Simulation summary

formula, space group, functional, remark, heat of formation [eV per atom]
HfNF, R-3m, r2SCAN, -, -2.80
ordered K0.5Na0.5AlGe, No. 99, PET-OMAD-S (machine-learned potential), -, -0.20
BSiSbN4, R3, PBEsol, -, -0.40
Sn3Bi2Se3Te3, C2/m, MACE-MPA-0 (machine-learned potential), -, -0.30
B5AlN4As2, No. 146, SCAN, doubtful: it includes the strain energy of another functional's geometry, -0.49
AgCu3Al3, I4mm, r2SCAN+SOC, -, -0.11
RbAsF4, C2, r2SCAN, -, -2.58
PbMn2F6, No. 162, HSE06, doubtful: it includes the strain energy of another functional's geometry, -2.75
ScTiN2, No. 123, PET-OMAD-S (machine-learned potential), -, -2.01
Ta4Pd, No. 87, MACE-MPA-0 (machine-learned potential), -, -0.08
InSnBi, No. 107, r2SCAN, -, 0.16
ScAgCuAl, F-43m, HSE06, -, -0.37
Zr4N, No. 221, HSE06, -, -0.77
Na3Cu3P2S8, No. 1, PBEsol, -, -0.59
ReNi4, No. 87, rMS-RPBEl, -, -0.04
HfSiC2, No. 115, RPA@r2SCAN, -, -0.04
triclinic rubrene (C42H28), No. 2, rVV10, doubtful: the cell isn't fully relaxed, -0.06
La2Cu4GeSb3, P-4m2, SevenNet-0 (machine-learned potential), -, -0.58
Ti3Pt3GeSi2, No. 44, LDA, doubtful: it includes the strain energy of another functional's geometry, -0.94
In2Sc3GaN6, Pm, PBEsol, -, -0.98
C34H54Te2, No. 2, rVV10, doubtful: the cell isn't fully relaxed, -0.16
NbAgSi2, No. 129, LDA, doubtful: it includes the strain energy of another functional's geometry, -0.31
MgIrRhAl, No. 216, LDA, -, -0.77
ScAuGa, C2/m, TM, doubtful: it includes the strain energy of another functional's geometry, -0.70
BaPb2Te3, No. 164, LDA, doubtful: it includes the strain energy of another functional's geometry, -0.78
Au5Cu4Bi, P3m1, HSE06, -, 0.04
LuYAl6, No. 123, r2SCAN, -, -0.45
Ni2AgSn, No. 216, PET-OMat-S (machine-learned potential), -, 0.09
FeCoMn4, No. 11, PBEsol, doubtful, -0.01
FeCoPBr, No. 25, r2SCAN+rVV10, -, 0.08
GaVO4, P2/c, PBEsol, -, -2.18
Cs2AgGeBr5Cl, No. 107, LDA, -, -1.46